Simulation summary

| formula | symmetry | case | theory | remark | result |
|---|---|---|---|---|---|
| hydroxylated m-ZrO₂(1̄11) (4.5 bridging OH nm⁻²) | - | reaction O-H* + Ta(NtBu)(NEt2)3 → O-Ta(NtBu)(NEt2)2* + HNEt2 (first ligand exchange), 1.33 nm² cell | HSE06-D3(BJ)//r2SCAN+rVV10 | not checked against measurements | ΔE_ads before reaction (negative if bound) -1.83 eV; overall reaction energy, from separated reactants to separated products -2.64 eV; reaction energy from separated reactants to separated products, best site found -3.06 eV; E(adsorbed products) − E(separated reactants), before desorption -2.91 eV; energy cost of desorbing the gaseous product from the surface 0.27 eV |
| α-molybdenum ditelluride | - | Gd incorporated on the Mo sublattice (Gd_Mo) | r2SCAN+rVV10 | - | Bader charge of the Gd atom in charge state 0 1.47 e; Bader charge of the Gd atom in charge state -1 1.45 e; Bader charge of the Gd atom in charge state -2 1.42 e; Bader charge of the Gd atom in charge state -3 1.40 e |
| a-InGaO (In:Ga = 2:1) | - | O atom (bonded to 4 In; 3.66 Å from the defect) at an O vacancy holding one H (charge +1; as H on metal; the missing O was bonded to 3 In and 1 Ga; nearest metals In at 2.2 Å, In at 2.2 Å, In at 2.2 Å, Ga at 2.3 Å and Ga at 4.0 Å) | LAK on r2SCAN geometries | such values missed their lab check; a learned potential made the glass | ¹⁷O quadrupole coupling C_Q (eQV_zz/h) -1.89 MHz |
| Se-doped In₂O₃ (Ia-3, 9.5×10²⁰ cm⁻³, 3.12% of In sites substituted) | - | periodic array of neutral dopants, site beside 6 O, at the undoped r2SCAN lattice, site symmetry 1, no spin-orbit coupling | DFT-r2SCAN | the same calculation in HSE06 missed its lab check; another form is close in energy, and other methods may prefer it | computed host band gap change from the same number of free electrons alone (jellium countercharge, no dopant atoms) -0.020 eV; increase in the optical gap ΔEg,opt (undoped host, equal electron density in jellium) 1.206 eV; electron optical effective mass (undoped host, same electron concentration, jellium background) 0.388 m₀; unscreened plasma energy ħω_p of the undoped host at the same electron density in jellium 1.84 eV |
| amorphous indium gallium zinc oxide with an atomic ratio of In:Ga:Zn = 5:1:3 | - | O atom (bonded to 2 In and 1 Zn at 1.96 to 2.14 Å), defect-free, quenched sample 6 | DFT-r2SCAN | such values missed their lab check; a learned potential made the glass | ¹⁷O quadrupole coupling C_Q (eQV_zz/h) 4.02 MHz; η (EFG) 0.32 |
| a-GaZnO (Ga:Zn = 1:1) | - | O atom (bonded to 2 Ga and 1 Zn; 3.58 Å from the defect) at an O vacancy (charge +2; the missing O was bonded to 2 Ga and 1 Zn; nearest metals Ga at 1.6 Å, Ga at 2.0 Å, Zn at 2.0 Å, Zn at 3.0 Å and Zn at 3.4 Å) | LAK on r2SCAN geometries | such values missed their lab check; a learned potential made the glass; includes a lasting rearrangement of the glass | ¹⁷O quadrupole coupling C_Q (eQV_zz/h) 5.10 MHz |
| a 2-atom Pd cluster on monolayer 1T-HfS2 | - | lowest flat-lying form | r2SCAN+rVV10 | - | min. d(Pd–Pd), intracluster 2.75 Å; shortest interatomic distance to S in the surface 2.32 Å; cluster charge by Bader (QTAIM) partitioning 0.05 e; net Hirshfeld spin moment of the cluster 0.0 μ_B; E_adh, frozen free-cluster reference (positive = bound) 5.49 eV |
| hydroxylated (0001) surface of hexagonal La₂O₃ with 10.0 OH groups per nm² | - | surface O atom (bonded to 2 H and 2 La; donating an H bond to F, donating an H bond to O; 0.1 Å above the adsorbate-free surface's top heavy atom) beside reacted HF (split into F (on La) and H (on O)), coverage 0.83 per nm² | r2SCAN ΔSCF on r2SCAN+rVV10 geometries | its lab check passed, but had no case like this; one of several forms of this termination; the surface is metastable, as it has a lower form; the substrate's O line converged slowly; other products may be lower; a little less sure, as it converged slowly | ΔBE(O 1s) vs. the substrate peak 4.19 eV; O 1s final-state shift vs. the substrate line 1.94 eV |
| amorphous In₃GaZn₂O₈ with an amorphous Al₂O₃ overlayer | - | Zn atom (bonded to 4 O at 1.87 to 2.01 Å; 2.2 Å from the defect's centre; 2.6 Å into the amorphous In3GaZn2O8 from the interface) at an O vacancy (charge +2; 1.1 Å into the amorphous In3GaZn2O8 from the interface) in a stack | PBEsol ΔSCF on HSE06 geometries | atoms' shifts narrowly missed their lab check; one small model of the interface; includes a wider rearrangement of the stack | Zn 2p core-level shift relative to the same atom in the defect-free structure 0.47 eV; Zn 2p chemical shift due to initial-state effects, relative to the same atom in the defect-free system 0.59 eV; ΔEB^final(Zn 2p), screening term only, vs. the same atom without the defect -0.12 eV |
| interstitial O near the interface of SiO₂ with the ±c faces of 4H-SiC | - | 3.1 Å into the amorphous SiO2 from interface 1, the Si face, (0001), of 4H-SiC against SiO2, bonded to 1 O + 1 Si at charge 0, bonded to 2 Si at charge -2 | DFT-HSE06 | one site in one model | net spin moment, q = 0 0.00 μ_B; d(O–O), shortest bond of the O atom, q = 0 1.430 Å; q_IAO(O), charge state 0 -0.50 e |
| Si(100)-(2×1), with one H on each dimer atom | - | N atom (in C4H12N2Sb; bonded to 2 C and Sb; one of 2 alike) of the adsorbed product of the step Si-H* + Sb(NMe2)3 → Si-Sb(NMe2)2* + HNMe2, coverage 0.85 per nm² | r2SCAN ΔSCF on r2SCAN+rVV10 geometries | not checked against measurements; the product may have lower forms | initial-state part of the N 1s shift (relative to N bonded to 2 C and Sb in gaseous Sb(NMe2)3) 0.46 eV |
| gaseous CHCl2I | - | name: dichloroiodomethane | G0W0@ωB97X-D3(BJ)//ωB97X-D3(BJ) | not checked against measurements | vertical ionization energy from occupied level 8 (counted from the HOMO, degenerate levels as one) 20.5 eV; vertical ionization energy from occupied level 9 (counted from the HOMO, degenerate levels as one) 22.8 eV; vertical ionization energy from occupied level 10 (counted from the HOMO, degenerate levels as one) 25.7 eV; vertical ionization energy from occupied level 11 (counted from the HOMO, degenerate levels as one) 28.2 eV |
| Cu at the Σ3 (111)[1-10] symmetric tilt grain boundary in bcc W | - | interstitial, 1.44 solute atoms per nm² | DFT-r2SCAN | - | minimum Cu–W separation 2.31 Å; Bader-analysis charge state of the copper solute (negative = electrons gained) -0.58 e; expansion normal to the boundary relative to the clean boundary 0.17 Å |
| a-InGaZnO₄ cooled at a rate of 270 × 10¹² K/s | - | O atom (bonded to 1 In and 2 Ga; 3.29 Å from the defect) at an O vacancy (charge +2; the missing O was bonded to 1 In, 1 Ga and 1 Zn; nearest metals Zn at 1.9 Å, In at 2.2 Å, Zn at 2.5 Å, Ga at 3.1 Å and Zn at 3.4 Å) | DFT-r2SCAN | not checked against measurements; a learned potential made the glass; includes a lasting rearrangement of the glass; without the cell's charged background, about 0.2 eV higher per unit of positive charge; with the core hole its sign may differ | ΔEB(O 1s, initial state) with respect to the pristine-film O average 0.36 eV; change in the atom's initial-state O 1s binding energy on introducing the defect 0.37 eV |
| RhSi (rhodium silicide) | Pnma | interstitial I diffusion, at rest I takes a site of Si and pushes that atom out | r2SCAN+rVV10 on rescaled r2SCAN geometries | not checked against measurements; the lowest interstitial has a host atom off its site, which may take a high barrier to reach; the small cell strains the interstitial, raising its energy; the small cell strains the saddle, raising its energy; a lower path may have been missed | activation barrier for 3D migration neglecting zero-point vibrational energy 3.24 eV; activation energy for three-dimensional migration including r2SCAN zero-point energy 3.22 eV |
| monoclinic hafnia | - | interstitial Fe (Feᵢ), charge +3, 3 unpaired electrons | r2SCAN + T-matrix | not checked against measurements; the defect's scattering is probably a little low; a charged defect's resonance can depend on the cell's size; leaves out scattering by the defect's spin or reorientation; the host's anharmonic force constants fit less well than usual | first (lowest) phonon-scattering resonance frequency, from phase shifts, whether sharp or broad 4.6 THz |